Computed values

With DFT-HSE06, we obtain for F in an interstitial position in Al₃YN₄ [Cm] (an ordered alloy) (remark: a lower state may be missing; the guest may have taken a host atom's site; a further charge may be stable; this method missed its lab check) a max. stable charge state q of 2 e.
With ωB97M-V//ωB97X-D3(BJ), we obtain for electron-attachment-induced CO loss from gas-phase RuCl₂(CO) giving RuCl₂⁻ (remark: not checked against measurements) a thermodynamic threshold energy at 0 K of -1.61 eV.